ZrPd2 (I4/mmm) | r2SCAN | superconducting temperature at other mu star (0.10): 0.00 K | superconducting temperature at other mu star (0.16): 0.00 K
CsVF4 (P2/c) | r²SCAN+U | rms displacement at 298 K (F, a): 0.130 Å | rms displacement at 298 K (F, b): 0.139 Å | rms displacement at 298 K (F, c): 0.133 Å